Simulation summary

formula; space group; theory; average K Bader charge [e]; average Ag Bader charge [e]; average Al Bader charge [e]; average As Bader charge [e]
K2AgAlAs2; #72; r²SCAN+rVV10; 0.74; 0.02; 1.99; -1.75